A surface Si atom (bonded to 3 O and Cl; 2.4 Å below the surface's top heavy atom; one of 4 alike) of α-cristobalite SiO2(101) at a surface chlorine coverage of 4.9 nm⁻² was studied in r2SCAN on r2SCAN+rVV10 geometries, where its Bader effective charge of silicon in the ground state equals 3.17 e and its final-state partial charge on Si from Bader analysis, including the charge of the core hole equals 3.25 e.